Calculated properties

At the r2SCAN on r2SCAN+rVV10 geometries level, a surface Si atom (bonded to 3 Si, and to In of the adsorbate; 0.1 Å below the adsorbate-free surface's top heavy atom) beside intact adsorbed InMe3 on Si(100)-p(2×2) (clean, buckled dimers) (coverage 0.85 × 10¹⁴ cm⁻²) (remark: at best metastable, as a reacted form is lower) shows a Bader charge of Si (ground state) of 0.11 e and a Bader charge of Si (with the core hole, counting its charge) of -1.16 e. At the r2SCAN on r2SCAN+rVV10 geometries level, a surface Si atom (bonded to 3 O, and to O of the adsorbate; 1.3 Å below the adsorbate-free surface's top heavy atom) beside reacted acetone (inserted into a surface Si-O bond) on amorphous SiO<sub>2</sub> with a surface OH density of 4.1 nm⁻² (coverage 0.69 × 10¹⁴ cm⁻²) (remark: one small patch, and a learned potential made the glass; the surface is metastable, as it has a lower form; other products may be lower) shows a Bader charge of Si (ground state) of 3.23 e and a Bader charge of Si (with the core hole, counting its charge) of 3.49 e. At the DFT (r2SCAN) level, substitutional N on the C site paired with a F interstitial defect in 4H-CSi (4H polytype, charge 0, on the C site with 4 Si at 1.89 Å, atom: Si with 1 F at 1.80 Å, 3 C at 1.89 to 1.92 Å and 1 N at 2.02 Å, 1.8 Å from the defect) shows a Bader charge of Si (ground state) of 2.79 e and a change in the Bader charge of Si (from the perfect crystal) of 0.06 e. According to DFT (r2SCAN), interstitial Si in β-Si3N4 [P63/m] (charge +2) has a Bader charge of Si (one atom 3.2 Å from the defect's centre) of 3.07 e.